First-principles data

Crystal & Symmetry & Method & Remark & Energy of mixing ΔE$_{mix}$ (reference states: Ti$_{2}$N$_{2}$O and Ti$_{2}$N$_{2}$S, both in space group Cmc21) [meV per atom] \\
\hline
Ti$_{4}$N$_{4}$SO & Cm & LDA & doubtful: it includes the strain energy of another functional's geometry & 2.501 \\